{"formula": "GdBi11O12(SO3)6", "sg": "P1", "case": "(010) surface", "xc": "r2SCAN", "remark": "perhaps lowered by a distortion", "surface energy [J/m2]": 0.44}
{"formula": "(10-10) rhombohedral ordered Hf2IrPdSnSb0.5As0.5 surface", "sg": "#160", "xc": "r2SCAN", "remark": "may be polar", "surface energy [J/m2]": 1.95}
{"formula": "(NH4)3RbSn4Cl8F4", "sg": "P1", "case": "(011) surface", "xc": "r2SCAN", "surface energy [J/m2]": 0.14}
{"formula": "(010) orthorhombic TaGa surface", "sg": "#63", "xc": "r2SCAN", "surface energy [J/m2]": 1.71}
{"formula": "(001) monoclinic LiAgZn4Al2O8 surface", "sg": "#14", "xc": "r2SCAN", "surface energy [J/m2]": 0.90}
{"formula": "(131) orthorhombic PdPt5 surface", "sg": "#65", "xc": "r2SCAN", "surface energy [J/m2]": 1.67}
{"formula": "Hf2SnN MAX phase", "sg": "P63/mmc", "case": "(0001) surface", "xc": "r2SCAN", "surface energy [J/m2]": 1.49}
{"formula": "(113) tetragonal Ir2Ga2Sn surface", "sg": "#116", "xc": "r2SCAN", "surface energy [J/m2]": 1.45}
{"formula": "(310) cubic CuNi2O4 surface", "sg": "#227", "xc": "r2SCAN", "surface energy [J/m2]": 1.34}
{"formula": "Cr2Si", "sg": "I4/mcm", "case": "(111) surface", "xc": "r2SCAN", "surface energy [J/m2]": 1.79}
{"formula": "(010) orthorhombic CdS2 surface", "sg": "#61", "xc": "r2SCAN+rVV10", "surface energy [J/m2]": 0.48}
{"formula": "(10-1) monoclinic ordered K1.5Na0.5SnS3 surface", "sg": "#12", "xc": "r2SCAN+rVV10", "surface energy [J/m2]": 0.32}
{"formula": "(21-3) triclinic ZnGa5HfN7 surface", "sg": "#1", "xc": "r2SCAN", "surface energy [J/m2]": 1.83}
{"formula": "Cs4Na2Gd2H3F9", "sg": "Pm-3m", "case": "(210) surface", "xc": "r2SCAN", "surface energy [J/m2]": 0.38}
{"formula": "(11-2) monoclinic Cu2SiSe3 surface", "sg": "#9", "xc": "r2SCAN+rVV10", "surface energy [J/m2]": 0.57}
{"formula": "(021) monoclinic Lu2Si4CN6 surface", "sg": "#14", "xc": "r2SCAN", "surface energy [J/m2]": 2.30}
{"formula": "HfZn", "sg": "Cmcm", "case": "(150) surface", "xc": "PBEsol", "surface energy [J/m2]": 1.96}
{"formula": "(0001) trigonal Ca3Pb2As2Se2 surface", "sg": "#164", "xc": "r2SCAN+rVV10", "surface energy [J/m2]": 0.22}
{"formula": "ZnSiP2", "sg": "Pna21", "case": "(110) surface", "xc": "r2SCAN", "remark": "may be polar", "surface energy [J/m2]": 1.02}
{"formula": "(130) orthorhombic Lu3Ru2In surface", "sg": "#63", "xc": "r2SCAN+rVV10", "surface energy [J/m2]": 1.69}
{"formula": "(10-14) rhombohedral SrZrN2 surface", "sg": "#166", "xc": "r2SCAN", "surface energy [J/m2]": 0.78}
{"formula": "(001) monoclinic Zr4Ni2In5 surface", "sg": "#10", "case": "non-spin-polarized", "xc": "r2SCAN", "surface energy [J/m2]": 1.26}
{"formula": "(10-10) trigonal Ni3CuGa6 surface", "sg": "#156", "case": "non-spin-polarized", "xc": "r2SCAN", "surface energy [J/m2]": 1.36}
{"formula": "(101) orthorhombic Pd5Pb3 surface", "sg": "#59", "xc": "r2SCAN", "surface energy [J/m2]": 0.83}